DFT results

[PET-OMat-S (machine-learned potential)] NbW7C8 (space group Fm-3m) (remark: doubtful: the cell and its end members may not have kept one structure): enthalpy of mixing ΔH_mix from the Fm-3m end members NbC and WC = -1.841 meV atom⁻¹